First-principles data

K2CsBr3 (space group Immm, #71) | SevenNet-l3i5 (machine-learned potential) | elastic-constant Debye temperature TD 120.8 K
ordered AgPbBr0.5Cl2.5 (space group Cm, #8) | r2SCAN | one-third of the trace of the high-frequency dielectric tensor 3.561 | orientationally averaged refractive index in the long-wavelength limit 1.887
L12 Cu3Pd (space group Pm-3m, #221), at 1.5 GPa | r2SCAN | unit-cell parameter a 3.661 Å | crystal density 10.05 g/cm^3 | avg. NN distance rNN 2.589 Å | minimum distance from Cu to its nearest neighbors 2.589 Å | longest Cu–neighbour distance in the first coordination sphere 2.589 Å | volume strain εV -0.868 %; vs measured: Cu3Pd (L1_2, Pm-3m) at ambient pressure: a = 3.65 Å
ordered PbSe0.5Te0.5 (space group R-3m, #166) | PBEsol | Voigt–Reuss–Hill shear modulus 28.49 GPa | Hill-averaged Young's modulus 71.64 GPa | elastic constant C11 85.93 GPa | elastic constant C12 23.84 GPa | elastic constant C13 38.33 GPa
WTiC2 (space group P-6) | PET-OMat-S (machine-learned potential) | average volume per atom 11 Å^3/atom
PbSiN2 (space group I-42d, #122) | PET-MAD-S 1.6 (machine-learned potential) (remark: without LO-TO splitting) | highest-frequency Γ mode without LO–TO splitting 975 cm-1
ordered TaW0.5Mo0.5 (space group F-43m, #216) | r2SCAN | theoretical E_gap 0.0 eV
Ni2Ta (space group Fd-3m, #227) | PBEsol | density of states within about 0.2 eV of the Fermi energy 1.408 states/eV per atom
VS2 (space group R-3m), -1.6% biaxial strain in the (0001) plane | r²SCAN+D3(BJ) | density of states within about 0.2 eV of the Fermi energy 0.676 states/eV per atom | mean magnitude of the group velocity on the Fermi surface 3.317 10⁵ m/s | strain energy per atom 30.09 meV per atom | average in-plane stress (tensile positive) -3.436 GPa
Ga3B2As5 (space group Imm2, #44) | BEEF-vdW | E_form -0.1 eV/atom
La2AsTe (space group R-3m, #166) | MS-B86bl | average volume per atom 32 Å^3/atom
MgTi2Cu3 (space group P4/mmm) | EAM (force field) (remark: doubtful: it relaxed to a cell whose proportions differ from the given one's by over 8%) | bulk modulus B0 93 GPa
Ga3Al2P2Sb3 (space group R3m), on the lattice of Ga3Al2As2Sb3 | HSE06 (remark: without LO-TO splitting) | highest-frequency Γ mode without LO–TO splitting 414 cm-1
SiF4 (space group I-43m), at 8 GPa | DD-r²SCANH | theoretical lowest direct band-gap energy E_dir 15.82 eV
SrPt3Al2 (space group P6/mmm) | PBEsol | theoretical E_gap 0.0 eV
SnPb3O (space group Pm-3m, #221) | r2SCAN | average volume per atom 26 Å^3/atom
MoZrSi4C6 (space group Pmm2, #25) | MS1 | average volume per atom 12 Å^3/atom
CuPt2Ir (space group Pmmm, #47) | PBEsol | bulk modulus B0 278 GPa
SnHfS2Te2 (space group P3m1, #156), +1% uniaxial strain along [11-20] | r²SCAN+D3(BJ) | density of states within about 0.2 eV of the Fermi energy 0.183 states/eV per atom | strain energy per atom 0.675 meV per atom | uniaxial stress (tension positive) 0.752 GPa
PdZrHfMg (space group P4mm, #99) | r2SCAN | unit-cell parameter a 3.270 Å | cell parameter along the c axis 7.452 Å | crystal density 8.344 g/cm^3 | avg. NN distance rNN 2.870 Å
CrB-type scandium monosilicide (space group Cmcm, #63), -2% uniaxial strain along [010] | CHGNet 0.3.0 (machine-learned potential) | average volume per atom 18 Å^3/atom
GaNaAs (space group C2/m, #12), -3% biaxial strain in the (001) plane, other dimensions held | BEEF-vdW | strain energy per atom 13.57 meV per atom | average in-plane stress (tensile positive) -2.995 GPa
Au5Cr (space group Cmmm, #65), -2.25% biaxial strain in the (001) plane, other dimensions held | PBEsol | magnetization M 0.0 μB/atom
TaMg2N3 (space group C2/c, #15) | r2SCAN | theoretical E_gap 2.0 eV
Li2SiSSe2 (space group Cmc21, #36) | optB88-vdW | CBM effective mass 0.59 m₀
Ag3Y2 (space group I4/mmm, #139), on the lattice of Sc2Ag3 | GAM | lowest optical phonon frequency at Γ (imaginary shown as negative) 105.1 cm-1
MoWAl (space group Fmm2) | r²SCAN+SOC | average volume per atom 15 Å^3/atom
NbLaMg2O6 (space group R3, #146) | SevenNet-0 (machine-learned potential) | Voigt–Reuss–Hill shear modulus 51.98 GPa | Hill-averaged Young's modulus 135.1 GPa | elastic constant C11 206.6 GPa | elastic constant C12 94.11 GPa | elastic constant C13 64.98 GPa | elastic constant C33 164.8 GPa
VAlCa2O6 (space group Fm-3m, #225) | PBEsol | lowest optical phonon frequency at Γ (imaginary shown as negative) -176.8 cm-1 | birefringence (ne − no) 0.000
RhCu3 (space group P-6m2) | HSE06 | E_form 0.0 eV/atom
GaPd2ZnSr (space group I-4m2, #119) | WC | density of states within about 0.2 eV of the Fermi energy 0.421 states/eV per atom
Mg2Y3Sc (space group P4/mmm) | optB88-vdW (remark: doubtful: it includes the strain energy of another functional's geometry) | E_form 0.0 eV/atom